Crystal & Space group & System & Theory & Remark & Result \\
\hline
NiSe & R-3m & on the lattice of NiTe & LDA & - & calculated electronic band gap 0.00 eV \\
LuInV$_2$O$_8$ & I$\bar{4}$m2, No. 119 & - & r²SCAN & - & average ε$_∞$ 4.335; n$_{avg}$ (long-wavelength limit, mean over directions) 2.082; optical birefringence (extraordinary minus ordinary) 0.158 \\
ordered Ca$_{0.25}$Sr$_{0.75}$S & P4/mmm, No. 123 & - & GGA-PBEsol & - & B$_0$ 55 GPa \\
MoGe2C3 & P3m1 & - & GGA-PBEsol & - & atomic volume 12.2 Å^3/atom \\
Cu$_3$AsS$_2$Se$_2$ & C2, No. 5 & - & HSE03 & doubtful & calculated electronic band gap 0.58 eV \\
Ni$_2$Ga$_2$Al & P$\bar{3}$m1, No. 164 & -1% biaxial strain parallel to (0001) & GGA-PBEsol & without LO-TO splitting & highest optical phonon frequency at Γ 376 cm^-1 \\
Cu2CdPbS4 & I-42m & on the lattice of Cu2CdGeS4 & rSCAN & - & calculated electronic band gap 0.00 eV \\
MgSbAs & Pna21 & - & GGA-PBEsol & - & calculated electronic band gap 0.58 eV \\